Simulation summary

Crystal & Symmetry & Theory & Remark & ΔH$_f$ [eV atom⁻¹] \\
\hline
SrWO$_3$ & #221 & PBEsol & - & -2.48 \\
Sr$_2$TiNbSe$_6$ & #164 & PBE & - & -1.30 \\
Hf3NiSi4 & Pm & PBE & - & -0.56 \\
Mn$_2$Ni & #129 & MACE-MPA-0 (machine-learned potential) & - & -0.03 \\
LaBi$_2$FeO$_6$ & #146 & LAK & doubtful: it includes the strain energy of another functional's geometry & -1.98 \\
Sr$_6$FeIr$_2$O$_{12}$ & #12 & PBE+U & - & -2.46 \\
Ge2Pb5C & Pm & PET-MAD-S 1.6 (machine-learned potential) & doubtful: it relaxed to a cell whose proportions differ from the given one's by over 8% & 0.50 \\
Ni$_2$GeSi & #8 & PBEsol & doubtful: it includes the strain energy of another functional's geometry & -0.43 \\
NiCoN2Cl2 & Amm2 & LDA & not the ground state; doubtful: it includes the strain energy of another functional's geometry & 0.09 \\
CoSbS2Te2 & P-6m2 & PET-OMat-S (machine-learned potential) & - & 0.07 \\
RbLiBi2O6 & R32 & SevenNet-0+D3(BJ) (machine-learned potential) & - & -1.15 \\
SnGeSb$_4$Te$_8$ & #12 & LDA & doubtful: it includes the strain energy of another functional's geometry & -0.08 \\